the reaction CH3C(CH2)C(CH2)(CH3)O* + O* → CH3C(CH2)(O)C(CH2)CH2* + OH* on Ru(10-11) by r2SCAN+rVV10//rev-vdW-DF2 (remark: the same calculation in rev-vdW-DF2 missed its lab check) -> activation barrier from the separately adsorbed reactants 1.47 eV
a-Si2N2O (NH2: 1.7 nm⁻², OH: 3.4 nm⁻², NH: 3.4 nm⁻²), reaction O-H* + GeCl4 → O-GeCl3* + HCl, cell footprint 1.18 nm² by optB88-vdW//r2SCAN+rVV10 (remark: r2SCAN+rVV10 missed its lab check on barriers; its edge-sharing tetrahedra may be unusually reactive; one patch of a glass that a learned potential made; the slab has a lower form) -> transition-state energy (relative to the separated reactants) -0.06 eV